First-principles data

1. amorphous Al2O3 with 7.2 F per nm², surface Al atom (bonded to 2 F and 2 O, and to O of the adsorbate; 1.2 Å below the adsorbate-free surface's top heavy atom) beside adsorbed atomic O, coverage 0.90 per nm²: HSE06 ΔSCF on r²SCAN+rVV10 geometries (remark: its lab check passed, but had no case like this; one small patch, and a learned potential made the glass; the surface is metastable, as it has a lower form; a bond of the surface opens) Al 2p3/2 BE shift from the substrate signal -0.62 eV